Calculated properties

shorted capacitor of tetragonal (P4mm) BaTiO3 (001) on SrO-ended SrRuO3(001) and under Pd(001), film of 17 cation planes, TiO2-terminated on both sides, cubic SrRuO3 perovskite and fcc palladium adopting the film's in-plane lattice, abrupt single-domain model, polarized away from the top interface by spontaneous reversal from the opposite polarity; r2SCAN+rVV10 (remark: not checked against measurements; sensitive to spin; a band edge is near the Fermi level in r2SCAN+rVV10, so carriers may spill into the film); electric displacement field in the film's middle: 30.5 μC/cm²